Computed values

[r²SCAN] strontium bismuth telluride SrBi2Te4 (R-3m): calculated least direct gap = 1.06 eV
[r2SCAN+rVV10] Cu2ZnIn2S5 (C2221): volume = 21 Å³/atom
[HSE] ErVO4 (I41/a) (remark: 4f levels left out): calculated least direct gap = 4.27 eV, calculated band gap with spin-orbit coupling = 4.26 eV
[r²SCAN] nickel chromium sulfide Ni2CrS4 (Imma): formation energy = -0.7 eV/atom
[r2SCAN+U] BaTiSi3O9 (P-6c2), no spin: formation energy = -3.3 eV/atom
[HSE] thallium copper sulfide TlCu3S3 (Pm-3n): calculated band gap = 0.0 eV
[r²SCAN] intermetallic Zr3Au (Pm-3m): shear modulus = 13 GPa, Young's modulus = 36 GPa
[GGA-PBEsol] scandium hafnium tantalum germanide ScHf4TaGe4 (P4/m), (110) surface plane: work function = 4.2 eV